Calculated properties

Formula & System & Theory & Remark & Result \\
\hline
the aqueous cleavage of the Si-H bond of Si(CH3)3-H (a cluster model of hydrogen-rich SiC or SiCO) by HF & 3 further explicit waters, etchant at 1 mol/L, direct path with no adduct & PBE0-D3(BJ)/SMD//B3LYP-D4 & this method missed its lab check & ΔG‡ at 25 °C (maximum rise in G from the reactants or any prior minimum) 128.3 kJ/mol; log10 of the per-bond transition state theory rate in s⁻¹ at 25 °C in 1 M etchant -9.7 \\
the aqueous cleavage of the W-N bond of WO2(OH)-NHWO2OH (a cluster model of the oxidised surface of a nitride of W) by F⁻ & 3 further explicit waters, etchant at 1 mol/L, a path on which the metal first binds the new group & ωB97M-V/C-PCM//B3LYP-D4 & this method missed its lab check; the metal has fewer neighbors than in many solids, so may react far more easily than its film; the metal may hold too few waters; ωB97M-V's barriers on metals are below measured ones; forms with a further bridge, which can be much lower, were left out & ΔG‡ at 25 °C (maximum rise in G from the reactants or any prior minimum) 52.8 kJ/mol; log10 of the per-bond transition state theory rate in s⁻¹ at 25 °C in 1 M etchant 3.5 \\
Si–Ge scission in SiGe by F⁻(aq) with NH4⁺(aq) (cluster model: SiH3-GeH3) & 3 additional explicit water molecules, 1 M preassociated etchant, associative pathway & PBE0-D3(BJ)/SMD//B3LYP-D4 & this method missed its lab check; ωB97M-V's barriers for Ge and SiGe are far above those from measured etch rates & ΔG‡ at 25 °C (maximum rise in G from the reactants or any prior minimum) 80.2 kJ/mol; decadic logarithm of the Eyring–Polanyi rate per bond in s⁻¹ at 25 °C with the pre-formed etchant complex at 1 mol dm⁻³ -1.3 \\
the aqueous oxidation of the In-As bond of In(OH)2(H2O)-AsH2 (a cluster model of InAs) by Br2 & 3 further explicit waters, etchant at 1 mol/L, an alternative to the lowest path found, multistep oxidation & r²SCAN-D4/SMD//B3LYP-D4 & this method missed its lab check; rough, as a constrained structure stands in for a saddle; the metal has fewer neighbors than in many solids, so may react far more easily than its film; the metal may hold too few waters; ωB97M-V's barriers on metals are below measured ones & ΔG‡ at 25 °C (maximum rise in G from the reactants or any prior minimum) 7.5 kJ/mol \\
hydrolysis of the In–P bond in the InP cluster model In(OH)2(H2O)-PH2 by H2O in aqueous solution & hydrolysis in pure water, 4 additional explicit water molecules & PBE0-D3(BJ)/SMD//B3LYP-D4 & this method missed its lab check; the metal has fewer neighbors than in many solids, so may react far more easily than its film; the metal may hold too few waters; ωB97M-V's barriers on metals are below measured ones & ΔG‡ at 25 °C (maximum rise in G from the reactants or any prior minimum) 80.6 kJ/mol; log10 of the reaction rate per bond in 1/s from the Eyring equation for pure water at 25 °C -1.3 \\
aqueous Si-O scission with H3PO4 as the etching species (Si(OH)2F-OSi(OH)3 cluster for SiO2) & no extra explicit H2O, [etchant] = 1 M, alternative associative pathway, not the lowest found & LC-ωPBE-D3(BJ)/SMD//B3LYP-D4 & this method missed its lab check & ΔG‡ at 25 °C (maximum rise in G from the reactants or any prior minimum) 63.1 kJ/mol \\
wet-etch step in which aqueous OH⁻ with N(CH3)4⁺ cleaves the Ge-Ge bond of GeH2(OH)-GeH3 (cluster model of Ge) & 3 additional explicit water molecules, 1 M preassociated etchant, associative pathway & ωB97M-V/SMD//B3LYP-D4 & this method missed its lab check; ωB97M-V's barriers for Ge and SiGe are far above those from measured etch rates & ΔG‡ at 25 °C (maximum rise in G from the reactants or any prior minimum) 69.6 kJ/mol; decadic logarithm of the Eyring–Polanyi rate per bond in s⁻¹ at 25 °C with the pre-formed etchant complex at 1 mol dm⁻³ 0.6 \\
acid hydrolysis of the In–P bond in the InP cluster model In(OH)2(H2O)-PH2 by aqueous H3O⁺ & extra explicit H2O: 6, etchant: 1 mol/L, reaction type: hydrolysis & r²SCAN-D4/SMD//B3LYP-D4 & this method missed its lab check; the metal has fewer neighbors than in many solids, so may react far more easily than its film; the metal may hold too few waters; ωB97M-V's barriers on metals are below measured ones & ΔG‡ at 25 °C (maximum rise in G from the reactants or any prior minimum) 71.8 kJ/mol; log10 of the per-bond transition state theory rate in s⁻¹ at 25 °C in 1 M etchant 0.2 \\
the aqueous oxidation of the Si-Ge bond of Si(OH)3-Ge(SiH3)3 (a cluster model of SiGe) by peracetic acid & 3 further explicit waters, etchant at 1 mol/L, multistep oxidation & ωB97M-V/SMD//B3LYP-D4 & this method missed its lab check; ωB97M-V's barriers for Ge and SiGe are far above those from measured etch rates & ΔG‡ at 25 °C (maximum rise in G from the reactants or any prior minimum) 74.1 kJ/mol; log10 of the per-bond transition state theory rate in s⁻¹ at 25 °C in 1 M etchant -0.2; decimal logarithm of the second-order Eyring rate coefficient per bond in dm³ mol⁻¹ s⁻¹ at 25 °C and infinite dilution -0.2 \\
Si(SiH3)F2-H + OH⁻ + N(CH3)4⁺ (aq), Si-H bond cleavage (Si cluster) & with 3 extra waters treated explicitly, 1 mol L⁻¹ preassembled etchant, via an associative path other than the lowest path identified & ωB97M-V/SMD//B3LYP-D4 & this method missed its lab check; rough, as a constrained structure stands in for a saddle & ΔG‡ at 25 °C (maximum rise in G from the reactants or any prior minimum) 76.3 kJ/mol \\
cleavage of the Si-N bond in Si(NHSiH3)(NH2)2-NH2 (Si3N4 cluster model) by aqueous F⁻ in the presence of NH4⁺ & with 3 extra waters treated explicitly, 1 mol L⁻¹ preassembled etchant, via an associative path other than the lowest path identified & PBE0-D3(BJ)/SMD//B3LYP-D4 & this method missed its lab check; ωB97M-V's Si-N barriers are far below those from measured etch rates & ΔG‡ at 25 °C (maximum rise in G from the reactants or any prior minimum) 44.4 kJ/mol \\
the aqueous cleavage of the Si-H bond of SiH-H on an edge of a ten-atom cage cut from silicon and capped with H, as on a (100) face (a cluster model of silicon) by HF2⁻ with NH4⁺ & 3 further explicit waters, etchant at 1 mol/L, its parts already together, associative path & ωB97M-V/SMD//B3LYP-D4 & this method missed its lab check & ΔG‡ at 25 °C (maximum rise in G from the reactants or any prior minimum) 84.2 kJ/mol; decadic logarithm of the Eyring–Polanyi rate per bond in s⁻¹ at 25 °C with the pre-formed etchant complex at 1 mol dm⁻³ -2.0 \\
aqueous cleavage of the Si-H bond of SiH(NH2)2-H (a cluster model of hydrogen-rich nitride or polysilazane) by HF & 3 additional explicit H₂O, etchant at 1 mol L⁻¹, associative reaction path & PBE0-D3(BJ)/SMD//B3LYP-D4 & this method missed its lab check; probably overstates the barrier, as another protonated group would leave first & ΔG‡ at 25 °C (maximum rise in G from the reactants or any prior minimum) 80.6 kJ/mol; log10 of the per-bond transition state theory rate in s⁻¹ at 25 °C in 1 M etchant -1.3 \\
wet-chemical oxidation of the Si-H bond in SiH(OH)2-H with an aqueous H2O2 solution & 3 further explicit waters, etchant at 1 mol/L, a second alternative to the lowest path found, multistep oxidation & ωB97M-V/C-PCM//B3LYP-D4 & this method missed its lab check; probably too high, as this functional overestimates saddles with a long O-O bond & ΔG‡ at 25 °C (maximum rise in G from the reactants or any prior minimum) 132.7 kJ/mol \\
reaction of the OH⁻ anion with Si(OSiH3)F2–OSiH3 (model compound for SiO2) that cleaves the Si–O linkage in water & 1 M etchant plus 6 more explicit water molecules, associative channel, second alternative to the lowest channel identified & LC-ωPBE-D3(BJ)/SMD//B3LYP-D4 & this method missed its lab check & ΔG‡ at 25 °C (maximum rise in G from the reactants or any prior minimum) 74.3 kJ/mol \\
aqueous-phase acidic hydrolysis of the silicon–nitrogen bond by H3O⁺ in silicon nitride modeled as the SiF3-NHSiH3 cluster & cluster-continuum, 1 added explicit waters, etchant at 1 M, addition–elimination via an adduct & DLPNO-CCSD(T)/CBS//B3LYP-D4 plus ωB97M-V/SMD solvation & this method missed its lab check; with so few waters the barrier may be far off; ωB97M-V's Si-N barriers are far below those from measured etch rates & ΔG‡ at 25 °C (maximum rise in G from the reactants or any prior minimum) 51.8 kJ/mol; log10 of the per-bond transition state theory rate in s⁻¹ at 25 °C in 1 M etchant 3.7 \\
Ge-H cleavage, Ge(SiH3)3-H cluster for SiGe, HF with H3O⁺, aqueous & 1 M pre-complexed etchant, +3 explicit H2O, direct reaction, no adduct formed & LC-ωPBE-D3(BJ)/SMD//B3LYP-D4 & this method missed its lab check; ωB97M-V's barriers for Ge and SiGe are far above those from measured etch rates & ΔG‡ at 25 °C (maximum rise in G from the reactants or any prior minimum) 147.0 kJ/mol; decadic logarithm of the Eyring–Polanyi rate per bond in s⁻¹ at 25 °C with the pre-formed etchant complex at 1 mol dm⁻³ -13.0 \\
reaction of the OH⁻ anion with Sn(OH)F2–OSn(OH)3 (model compound for SnO2) that cleaves the Sn–O linkage in water & extra explicit H2O: 3, etchant: 1 mol/L, reaction type: hydrolysis & LC-ωPBE-D3(BJ)/SMD//B3LYP-D4 & this method missed its lab check; the metal has fewer neighbors than in many solids, so may react far more easily than its film; the metal may hold too few waters; ωB97M-V's barriers on metals are below measured ones; forms with a further bridge, which can be much lower, were left out & ΔG‡ at 25 °C (maximum rise in G from the reactants or any prior minimum) 56.0 kJ/mol; log10 of the per-bond transition state theory rate in s⁻¹ at 25 °C in 1 M etchant 3.0 \\
aqueous oxidation of the Si-Si bond of SiH-Si under the dimer of a nine-atom cage cut from Si(100) and capped with H (a cluster model of silicon) by peracetic acid & alternative to the lowest reaction path found, via single-step oxidation, 3 extra explicit waters, c(etchant) = 1 mol/L & LC-ωPBE-D3(BJ)/SMD//B3LYP-D4 & this method missed its lab check & ΔG‡ at 25 °C (maximum rise in G from the reactants or any prior minimum) 131.5 kJ/mol \\
Si–H bond cleavage in Si(SiH3)3-H (Si cluster model) by H2O in aqueous solution & 1 additional explicit water molecule(s), neat water, direct mechanism without adduct & ωB97M-V/C-PCM//B3LYP-D4 & this method missed its lab check & ΔG‡ at 25 °C (maximum rise in G from the reactants or any prior minimum) 178.8 kJ/mol; log10 of the reaction rate per bond in 1/s from the Eyring equation for pure water at 25 °C -18.5 \\
aqueous cleavage of the Ge-Si bond of Ge(OH)-Si at a corner of a ten-atom cage cut from silicon and capped with H, as on a (111) face, with Si elsewhere (a cluster model of SiGe) by HF2⁻ & direct mechanism with no adduct intermediate, 3 additional explicit waters, etchant concentration 1 mol/L & LC-ωPBE-D3(BJ)/SMD//B3LYP-D4 & this method missed its lab check; a lower path may exist; ωB97M-V's barriers for Ge and SiGe are far above those from measured etch rates & ΔG‡ at 25 °C (maximum rise in G from the reactants or any prior minimum) 167.7 kJ/mol; log10 of the per-bond transition state theory rate in s⁻¹ at 25 °C in 1 M etchant -16.6 \\
rupture of the Si–N linkage upon OH⁻ attack on Si(NH2)3–NH2 (a molecular model of silicon nitride) in aqueous media & 6 additional explicit H₂O, etchant at 1 mol L⁻¹, associative reaction path & r²SCAN-D4/SMD//B3LYP-D4 & this method missed its lab check; ωB97M-V's Si-N barriers are far below those from measured etch rates & ΔG‡ at 25 °C (maximum rise in G from the reactants or any prior minimum) 49.8 kJ/mol; log10 of the per-bond transition state theory rate in s⁻¹ at 25 °C in 1 M etchant 4.1 \\
aqueous Hf-O scission with HCl as the etching species (HfF3-OHf(OH)3 cluster for HfO2) & 3 more waters included explicitly, 1 mol dm⁻³ etchant with its components already associated, metal first takes up the new ligand & r²SCAN-D4/SMD//B3LYP-D4 & this method missed its lab check; the metal has fewer neighbors than in many solids, so may react far more easily than its film; the metal may hold too few waters; ωB97M-V's barriers on metals are below measured ones; forms with a further bridge, which can be much lower, were left out & ΔG‡ at 25 °C (maximum rise in G from the reactants or any prior minimum) 60.1 kJ/mol; decadic logarithm of the Eyring–Polanyi rate per bond in s⁻¹ at 25 °C with the pre-formed etchant complex at 1 mol dm⁻³ 2.3 \\
cleavage of the Si–Si bond in the Si cluster model Si(SiH3)2(OH)-SiH3 by aqueous OH⁻ & 2 additional explicit H₂O, etchant at 1 mol L⁻¹, associative reaction path & PBE0-D3(BJ)/SMD//B3LYP-D4 & this method missed its lab check & ΔG‡ at 25 °C (maximum rise in G from the reactants or any prior minimum) 62.4 kJ/mol; log10 of the per-bond transition state theory rate in s⁻¹ at 25 °C in 1 M etchant 1.9 \\
aqueous Mo-O scission with H3PO4 as the etching species (MoO2(OH)-OMoO2OH cluster for MoO3) & 1 extra explicit water, etchant concentration 1 mol dm⁻³, route on which the metal binds the new group first & ωB97M-V/C-PCM//B3LYP-D4 & this method missed its lab check; the metal has fewer neighbors than in many solids, so may react far more easily than its film; the metal may hold too few waters; ωB97M-V's barriers on metals are below measured ones; forms with a further bridge, which can be much lower, were left out & ΔG‡ at 25 °C (maximum rise in G from the reactants or any prior minimum) 48.3 kJ/mol; log10 of the per-bond transition state theory rate in s⁻¹ at 25 °C in 1 M etchant 4.3 \\
the aqueous oxidation of the Si-Sb bond of SiH2(OH)-SbH2 (a cluster model of antimony-doped silicon) by H2O2 with HF & 3 further explicit waters, etchant at 1 mol/L, its parts already together, a second alternative to the lowest path found, multistep oxidation & r²SCAN-D4/SMD//B3LYP-D4 & this method missed its lab check & ΔG‡ at 25 °C (maximum rise in G from the reactants or any prior minimum) 60.5 kJ/mol \\
solution-phase oxidation of the Ge-Ge linkage of Ge(OH)3-GeH3 (a molecular cluster representing germanium) by H2O2 together with HF in water & microsolvated with 3 more H2O, 1 mol/L etchant, pre-formed etchant complex, alternative route, oxidation in several steps & LC-ωPBE-D3(BJ)/SMD//B3LYP-D4 & this method missed its lab check; rough, as a constrained structure stands in for a saddle; ωB97M-V's barriers for Ge and SiGe are far above those from measured etch rates & ΔG‡ at 25 °C (maximum rise in G from the reactants or any prior minimum) 152.8 kJ/mol \\
splitting of the Ge-Ge bond by aqueous F⁻ in the Ge(OH)2F-GeH3 cluster representing germanium & 1 M etchant, 3 more waters treated explicitly, associative channel, distinct from the lowest-lying path found & r²SCAN-D4/SMD//B3LYP-D4 & this method missed its lab check; ωB97M-V's barriers for Ge and SiGe are far above those from measured etch rates & ΔG‡ at 25 °C (maximum rise in G from the reactants or any prior minimum) 129.3 kJ/mol \\
reaction of the HF2⁻ anion with SiF3–OSiH3 (model compound for SiO2) that cleaves the Si–O linkage in water & 3 additional explicit H₂O, etchant at 1 mol L⁻¹, associative reaction path & LC-ωPBE-D3(BJ)/SMD//B3LYP-D4 & this method missed its lab check & ΔG‡ at 25 °C (maximum rise in G from the reactants or any prior minimum) 27.7 kJ/mol; log10 of the per-bond transition state theory rate in s⁻¹ at 25 °C in 1 M etchant 7.9 \\
the aqueous cleavage of the Ge-O bond of Ge(OH)3-OSiH3 (a cluster model of SiGe's oxide) by water & no further explicit waters, etchant at 1 mol/L, an alternative to the lowest path found, associative path & r²SCAN-D4/SMD//B3LYP-D4 & this method missed its lab check & ΔG‡ at 25 °C (maximum rise in G from the reactants or any prior minimum) 92.9 kJ/mol \\
reaction of the OH⁻ anion with In(OH)2(H2O)–PH2 (model compound for InP) that cleaves the In–P linkage in water & 6 more H2O in the explicit shell, etchant at 1 mol/L, alternative route, not the lowest found, hydrolysis & ωB97M-V/SMD//B3LYP-D4 & this method missed its lab check; the metal has fewer neighbors than in many solids, so may react far more easily than its film; the metal may hold too few waters; ωB97M-V's barriers on metals are below measured ones & ΔG‡ at 25 °C (maximum rise in G from the reactants or any prior minimum) 111.2 kJ/mol \\
aqueous Al-P scission with HF as the etching species (AlCl2(H2O)-PH2 cluster for AlP) & 3 added explicit waters, c(etchant) = 1 mol/L, via initial addition of the new group to the metal & ωB97M-V/SMD//B3LYP-D4 & this method missed its lab check; the metal has fewer neighbors than in many solids, so may react far more easily than its film; the metal may hold too few waters; ωB97M-V's barriers on metals are below measured ones & ΔG‡ at 25 °C (maximum rise in G from the reactants or any prior minimum) 58.0 kJ/mol; log10 of the per-bond transition state theory rate in s⁻¹ at 25 °C in 1 M etchant 2.6 \\